Computed values

r²SCAN gives In substituting for Ga (12-fold site) in Ca3Zn2Ga9 in C2/m (1 in 18) a mean density of states in a window of roughly ±0.4 eV centred on EF of 0.310 states/eV per atom. rMGGAC gives Ge substituting for Al in purple plague (AuAl2) in Fm-3m (1 in 16) a mean density of states in a window of roughly ±0.4 eV centred on EF of 0.266 states/eV per atom. rev-vdW-DF2 predicts that tetragonal SnIr₄Sr₂Sb₃ in P4̄m2, No. 115 has a mean density of states in a window of roughly ±0.4 eV centred on EF of 0.573 states/eV per atom. r²SCAN predicts that orthorhombic NiPdHf₃Si₃ in Amm2, No. 38 has a mean density of states in a window of roughly ±0.4 eV centred on EF of 0.392 states/eV per atom. HSE gives the neutral S vacancy (site 2 of 2) in monoclinic Y₄SiSeS₂ in P2/m, No. 10 (calculated in a cell of 32 atoms) a mean density of states in a window of roughly ±0.4 eV centred on EF of 0.296 states/eV per atom. r2SCAN+SOC gives rhombohedral AlPtMo₃Nb₃ in R3, No. 146 a mean density of states in a window of roughly ±0.4 eV centred on EF of 1.000 states/eV per atom. GGA-PBEsol gives the neutral Sn vacancy in monoclinic Sn₂Ti₅ in C2/m, No. 12 (calculated in a cell of 28 atoms) a mean density of states in a window of roughly ±0.4 eV centred on EF of 1.206 states/eV per atom. rev-vdW-DF2 predicts that a substitutional Cd impurity at the Cu site in tetragonal CuCa₂N₂ in I4/mmm, No. 139 (1 of 9 replaced) has a mean density of states in a window of roughly ±0.4 eV centred on EF of 0.569 states/eV per atom. revTPSS gives neutral antisite Zr on the Hf sublattice in monoclinic ZrHfCa₂Sb₄ in P2/m, No. 10 (calculated in a cell of 32 atoms) a mean density of states in a window of roughly ±0.4 eV centred on EF of 0.271 states/eV per atom. r²SCAN predicts that monoclinic Ga₂Mg₃Ba in C2/m, No. 12 has a mean density of states in a window of roughly ±0.4 eV centred on EF of 0.435 states/eV per atom. GGA-PBEsol gives a substitutional Al impurity at the Ga site in rhombohedral GaNi₂GeO₆ in R3, No. 146 (1 of 4 replaced) a mean density of states in a window of roughly ±0.4 eV centred on EF of 0.252 states/eV per atom, a DOS spin polarization near EF of 76.68 %, a net spin magnetic moment per cell of 12 μ_B and a largest local spin magnetic moment μ_spin of 1.194 μ_B. r²SCAN predicts that neutral antisite Ir on the Rh sublattice in tetragonal RhIrBaP₂ in I4̄m2, No. 119 (calculated in a cell of 25 atoms) has a mean density of states in a window of roughly ±0.4 eV centred on EF of 0.501 states/eV per atom. r2SCAN+SOC gives a substitutional Au impurity at the Rh site (site 4 of 4) in trigonal Pt₄Rh₇Ru in P3̄m1, No. 164 (with 14.3% gold) a mean density of states in a window of roughly ±0.4 eV centred on EF of 1.291 states/eV per atom. HSE gives N substituting for C (site 3 of 3) in Zr8C4O3 in C2/m (1 in 8) a mean density of states in a window of roughly ±0.4 eV centred on EF of 0.294 states/eV per atom. HISS gives YNi4GaAl2 in R-3m (remark: doubtful: the average over energy may be far from the value at the Fermi level itself, and can even change the other way) a mean density of states in a window of roughly ±0.4 eV centred on EF of 0.343 states/eV per atom. r²SCAN predicts that a substitutional In impurity at the Al site (3-fold site) in hexagonal Al₃Ir in P6₃/mmc, No. 194 (with 4.17% indium) has a mean density of states in a window of roughly ±0.4 eV centred on EF of 0.186 states/eV per atom.